DFT results

compound & symmetry & functional & result \\
\hline
K2ZnSiTe4 & I-42m & PET-OMat-S+D3(BJ) (machine-learned potential) & stiffness matrix element C44 12.17 GPa; maximum phonon frequency at Γ (simulation cell) 348.6 cm-1; Poisson's ratio (Voigt–Reuss–Hill average) 0.244; longitudinal sound speed in the polycrystalline material 2.848 km/s; polycrystalline transverse sound velocity 1.657 km/s; Debye characteristic temperature from elastic data 175.2 K \\
NaSbS2 & R3m & PET-OMAD-S (machine-learned potential) & stiffness matrix element C44 10.49 GPa; Poisson's ratio (Voigt–Reuss–Hill average) 0.306; longitudinal sound speed in the polycrystalline material 4.237 km/s; polycrystalline transverse sound velocity 2.238 km/s; Debye characteristic temperature from elastic data 262.6 K \\
Li2CdGeBr6 & R3 & PET-OMat-S (machine-learned potential) & stiffness matrix element C44 10.61 GPa; Poisson's ratio (Voigt–Reuss–Hill average) 0.317; longitudinal sound speed in the polycrystalline material 3.066 km/s; polycrystalline transverse sound velocity 1.587 km/s; Debye characteristic temperature from elastic data 176.3 K \\
CdZnSi2P4 & I-4 & PET-MAD-S 1.6+D3(BJ) (machine-learned potential) & stiffness matrix element C44 60.60 GPa; Poisson's ratio (Voigt–Reuss–Hill average) 0.267; longitudinal sound speed in the polycrystalline material 6.204 km/s; polycrystalline transverse sound velocity 3.498 km/s; Debye characteristic temperature from elastic data 428.3 K \\
scheelite-type potassium pertechnetate & - & PET-OMAD-S (machine-learned potential) & stiffness matrix element C44 11.89 GPa; Poisson's ratio (Voigt–Reuss–Hill average) 0.291; longitudinal sound speed in the polycrystalline material 3.315 km/s; polycrystalline transverse sound velocity 1.799 km/s; Debye characteristic temperature from elastic data 233.1 K \\
GaIn2BAs4 & P3m1 & PET-OMAD-S (machine-learned potential) & stiffness matrix element C44 25.40 GPa; Poisson's ratio (Voigt–Reuss–Hill average) 0.309; estimated Vickers hardness (empirical correlation) 4.220 GPa; longitudinal sound speed in the polycrystalline material 4.296 km/s; polycrystalline transverse sound velocity 2.257 km/s; Debye characteristic temperature from elastic data 263.9 K \\
Au3In & Pm-3m & GGA-PBEsol & stiffness matrix element C44 23.06 GPa; Poisson's ratio (Voigt–Reuss–Hill average) 0.438; longitudinal sound speed in the polycrystalline material 3.189 km/s; polycrystalline transverse sound velocity 1.057 km/s; Debye characteristic temperature from elastic data 136.8 K \\
CaYCuSi & F-43m & HSEsol & stiffness matrix element C44 48.58 GPa; Poisson's ratio (Voigt–Reuss–Hill average) 0.237; longitudinal sound speed in the polycrystalline material 5.321 km/s; polycrystalline transverse sound velocity 3.125 km/s; Debye characteristic temperature from elastic data 373.2 K \\
Ge6STe5 & P-3m1 & MACE-MPA-0 (machine-learned potential) & stiffness matrix element C44 51.18 GPa; Poisson's ratio (Voigt–Reuss–Hill average) 0.245; longitudinal sound speed in the polycrystalline material 3.965 km/s; polycrystalline transverse sound velocity 2.304 km/s; Debye characteristic temperature from elastic data 257.4 K \\
SrAgZn & P4/nmm & PET-MAD-S 1.6 (machine-learned potential) & stiffness matrix element C44 21.96 GPa; Poisson's ratio (Voigt–Reuss–Hill average) 0.308; longitudinal sound speed in the polycrystalline material 3.176 km/s; polycrystalline transverse sound velocity 1.673 km/s; Debye characteristic temperature from elastic data 188.1 K \\
Sc3Zn2Ge & P-3m1 & PET-MAD-S 1.6 (machine-learned potential) & stiffness matrix element C44 33.28 GPa; Poisson's ratio (Voigt–Reuss–Hill average) 0.293; longitudinal sound speed in the polycrystalline material 4.995 km/s; polycrystalline transverse sound velocity 2.704 km/s; Debye characteristic temperature from elastic data 339.6 K \\
AgAuCdGeTe4 & I-4 & SevenNet-l3i5 (machine-learned potential) & stiffness matrix element C44 14.43 GPa; maximum phonon frequency at Γ (simulation cell) 194.6 cm-1; alloy formation enthalpy from the I-4 parent compounds Ag2CdGeTe4 and Au2CdGeTe4 0.130 meV per atom; Poisson's ratio (Voigt–Reuss–Hill average) 0.374; longitudinal sound speed in the polycrystalline material 2.870 km/s; polycrystalline transverse sound velocity 1.286 km/s \\
RbNa2BN2 & I4/mmm & PET-OMAD-S (machine-learned potential) & stiffness matrix element C44 11.11 GPa; Poisson's ratio (Voigt–Reuss–Hill average) 0.317; longitudinal sound speed in the polycrystalline material 4.695 km/s; polycrystalline transverse sound velocity 2.432 km/s; Debye characteristic temperature from elastic data 323.6 K \\
K2AgCuTe2 & P-6m2 & PET-MAD-S 1.6+D3(BJ) (machine-learned potential) & stiffness matrix element C44 15.32 GPa; Poisson's ratio (Voigt–Reuss–Hill average) 0.239; longitudinal sound speed in the polycrystalline material 3.386 km/s; polycrystalline transverse sound velocity 1.983 km/s; Debye characteristic temperature from elastic data 212.1 K \\
ZnLaCoAl2 & P4/mmm & SevenNet-l3i5 (machine-learned potential) & stiffness matrix element C44 19.12 GPa; Poisson's ratio (Voigt–Reuss–Hill average) 0.307; longitudinal sound speed in the polycrystalline material 4.844 km/s; polycrystalline transverse sound velocity 2.557 km/s; Debye characteristic temperature from elastic data 319.3 K \\
Cs3Ag3As2 & R-3m & PET-OMAD-S (machine-learned potential) & stiffness matrix element C44 9.71 GPa; Poisson's ratio (Voigt–Reuss–Hill average) 0.326; longitudinal sound speed in the polycrystalline material 2.327 km/s; polycrystalline transverse sound velocity 1.183 km/s; Debye characteristic temperature from elastic data 124.7 K \\